compound  symmetry  case  functional  result
Al2 Ga1 Ge1 Rh1 Sc3 Sn1  #46  -  DFT-LDA  DOS within ~0.4 eV of EF 0.372 states/eV per atom
S8 Sn2 Ta1 Zr1  #10  -  rev-vdW-DF2  DOS within ~0.4 eV of EF 0.230 states/eV per atom
Mo1 Se8 V2 W1  #8  (100)-plane biaxial strain: -1.6%  vdW-DF-cx  DOS within ~0.4 eV of EF 0.424 states/eV per atom
Al3 Co1 Ni1 Ru1  #164  P-3m1 ordering, 0% unlike pairs  DFT (r2SCAN)  DOS within ~0.4 eV of EF 0.431 states/eV per atom; ΔE vs. P3m1 order 3.132 meV/atom